{"compound": "tetragonal ordered CdTe0.5Se0.5", "space_group": "I-42d", "system": "H(i) defect", "method": "HSE06 hybrid DFT", "remark": "further charges may be stable", "(-/+) charge transition level above the VBM [eV]": 1.45, "(-/+) charge transition level below the CBM [eV]": 0.02}
{"compound": "CaAl2Si2-type Cd2BaAs2", "system": "Cd(As) defect", "method": "DD-RSH-CAM", "remark": "further charges may be stable", "(2+/3+) charge transition level above the VBM [eV]": 0.13, "(2+/3+) charge transition level below the CBM [eV]": 0.91, "(+/2+) charge transition level above the VBM [eV]": 0.38, "(+/2+) charge transition level below the CBM [eV]": 0.66, "(0/+) charge transition level above the VBM [eV]": 0.54, "donor ionization energy (0/+) [eV]": 0.49}
{"compound": "triclinic SrZrP2O8", "space_group": "P-1", "system": "Ho(Sr) defect", "method": "r2SCAN with HSE06 band edges", "remark": "further charges may be stable; 4f levels left out", "(0/+) charge transition level above the VBM [eV]": 4.68, "donor ionization energy (0/+) [eV]": 1.41}
{"compound": "ferroelectric TaLiO3", "space_group": "R3c", "system": "W(Ta) defect", "method": "HSE06 hybrid DFT", "(0/+) charge transition level above the VBM [eV]": 4.04, "donor ionization energy (0/+) [eV]": 1.36, "acceptor ionization energy (-/0) [eV]": 4.35, "(-/0) charge transition level below the CBM [eV]": 1.06, "(2-/-) charge transition level above the VBM [eV]": 4.69, "(2-/-) charge transition level below the CBM [eV]": 0.71}
{"compound": "cubic ordered Mg0.75Cd0.25Te", "space_group": "P-43m", "system": "Cd(Te) defect", "method": "HSE06 hybrid DFT", "remark": "further charges may be stable", "acceptor ionization energy (-/0) [eV]": 2.42, "(-/0) charge transition level below the CBM [eV]": 0.34}
{"compound": "BaZnPF", "space_group": "P4/nmm", "system": "F on P's site", "method": "HSE06 hybrid DFT", "remark": "further charges may be stable", "(0/2+) charge transition level above the VBM [eV]": 0.64, "(0/2+) charge transition level below the CBM [eV]": 0.58}
{"compound": "orthorhombic GaCdON", "space_group": "Pca2_1", "system": "Vac(O) defect", "method": "r2SCAN with HSE06 band edges", "remark": "further charges may be stable", "(0/2+) charge transition level above the VBM [eV]": 0.93, "(0/2+) charge transition level below the CBM [eV]": 0.73}
{"compound": "monoclinic Tl2Rb3I5", "space_group": "C2/m", "system": "Vac(Tl) defect", "method": "r2SCAN+rVV10 with HSE06 band edges", "remark": "further charges may be stable", "acceptor ionization energy (-/0) [eV]": 0.85, "(-/0) charge transition level below the CBM [eV]": 2.95}
{"compound": "SrGa2Ge2O8", "space_group": "P21/c", "system": "Ga on Sr's site", "method": "r2SCAN with HSE06 band edges", "(0/+) charge transition level above the VBM [eV]": 2.90, "donor ionization energy (0/+) [eV]": 2.24, "acceptor ionization energy (-/0) [eV]": 3.42, "(-/0) charge transition level below the CBM [eV]": 1.72}
{"compound": "CuAlS2", "space_group": "P-4m2", "system": "Ni on Cu's site", "method": "r2SCAN with HSE06 band edges", "(0/+) charge transition level above the VBM [eV]": 0.82, "donor ionization energy (0/+) [eV]": 1.93, "acceptor ionization energy (-/0) [eV]": 2.14, "(-/0) charge transition level below the CBM [eV]": 0.61}
{"compound": "cubic Mg2Si", "space_group": "Fm-3m", "system": "N(Si) defect", "method": "r2SCAN with HSE06 band edges", "(0/+) charge transition level above the VBM [eV]": 0.45, "donor ionization energy (0/+) [eV]": 0.11}
{"compound": "W2O3(PO4)2", "space_group": "Pnma", "system": "interstitial Li", "method": "DD-RSH-CAM", "remark": "further charges may be stable", "(0/+) charge transition level above the VBM [eV]": 4.29, "donor ionization energy (0/+) [eV]": 1.45}
{"compound": "triclinic GaBi25O39", "space_group": "P1", "system": "Vac(O) defect, site 1a at 0.97 0.59 0.1", "method": "DD-RSH-CAM", "remark": "further charges may be stable", "(0/2+) charge transition level above the VBM [eV]": 3.33, "(0/2+) charge transition level below the CBM [eV]": 0.71}
{"compound": "C", "space_group": "Fd-3m", "system": "N on C's site next to a vacancy of C", "method": "r2SCAN meta-GGA", "(0/+) charge transition level above the VBM [eV]": 0.46, "acceptor ionization energy (-/0) [eV]": 2.13, "(2-/-) charge transition level above the VBM [eV]": 4.30}
{"compound": "monoclinic In3Sc2YSe6", "space_group": "C2/m", "system": "Mg(Sc) defect", "method": "r2SCAN+rVV10 with HSE06 band edges", "acceptor ionization energy (-/0) [eV]": 0.00, "(-/0) charge transition level below the CBM [eV]": 0.73}
{"compound": "orthorhombic CaB4S7", "space_group": "Pmn2_1", "system": "La(Ca) defect", "method": "r2SCAN with HSE06 band edges", "remark": "further charges may be stable", "(-/+) charge transition level above the VBM [eV]": 2.75, "(-/+) charge transition level below the CBM [eV]": 1.03}
{"compound": "monoclinic CsOH·3H2O", "space_group": "P2_1/c", "system": "Vac(Cs) defect", "method": "HSE06 hybrid DFT", "remark": "further charges may be stable", "acceptor ionization energy (-/0) [eV]": 1.12, "(-/0) charge transition level below the CBM [eV]": 5.39}
{"compound": "orthorhombic InAsSe3", "space_group": "Cmc2_1", "system": "Se(In) defect", "method": "r2SCAN+rVV10 with HSE06 band edges", "remark": "further charges may be stable", "(-/+) charge transition level above the VBM [eV]": 0.67, "(-/+) charge transition level below the CBM [eV]": 0.55}
{"compound": "hexagonal BaLiAs", "space_group": "P-6m2", "system": "Ba(Li) defect", "method": "r2SCAN+rVV10 with HSE06 band edges", "(0/+) charge transition level above the VBM [eV]": 1.22, "donor ionization energy (0/+) [eV]": 0.01}
{"compound": "monoclinic HfAgKTe2Se", "space_group": "P2_1/m", "system": "Sr(Ag) defect", "method": "DD-RSH-CAM", "(0/+) charge transition level above the VBM [eV]": 0.76, "donor ionization energy (0/+) [eV]": 0.03}
{"compound": "tetragonal Sc2Sr3O6", "space_group": "I4/mmm", "system": "N(O) defect, site 4e at 0 0 0.3", "method": "HSE06 hybrid DFT", "(+/2+) charge transition level above the VBM [eV]": 1.24, "(+/2+) charge transition level below the CBM [eV]": 2.80, "(0/+) charge transition level above the VBM [eV]": 1.29, "donor ionization energy (0/+) [eV]": 2.76, "acceptor ionization energy (-/0) [eV]": 1.65, "(-/0) charge transition level below the CBM [eV]": 2.40}
{"compound": "rhombohedral GaSc3O6", "space_group": "R-3", "system": "Mg(Ga) defect, site 3b at 0 0 0.5", "method": "DD-RSH-CAM", "remark": "further charges may be stable", "(0/+) charge transition level above the VBM [eV]": 1.38, "donor ionization energy (0/+) [eV]": 6.44, "acceptor ionization energy (-/0) [eV]": 1.57, "(-/0) charge transition level below the CBM [eV]": 6.25}
{"compound": "tetragonal Pt4ZrHf2Sb4", "space_group": "I-42m", "system": "Vac(Sb) defect, site 4e at 0 0 0.27", "method": "HSE06 hybrid DFT", "(0/+) charge transition level above the VBM [eV]": 0.43, "donor ionization energy (0/+) [eV]": 1.04, "acceptor ionization energy (-/0) [eV]": 0.64, "(-/0) charge transition level below the CBM [eV]": 0.83, "(2-/-) charge transition level above the VBM [eV]": 1.25, "(2-/-) charge transition level below the CBM [eV]": 0.22}
{"compound": "K2NiF4-type Ca2SiO4", "space_group": "I4/mmm", "system": "P(Si) defect", "method": "r2SCAN with HSE06 band edges", "remark": "further charges may be stable", "(-/+) charge transition level above the VBM [eV]": 4.94, "(-/+) charge transition level below the CBM [eV]": 1.19}